With r2SCAN meta-GGA, we obtain for Ni migration by the interstitial mechanism in wurtzite ZnO [P63mc] (path: the lowest for long-range travel within one plane, charge +2) (remark: a rival form or path lies close; not checked against measurements) a migration volume (positive if pressure raises the barrier) of 6.0 Å³.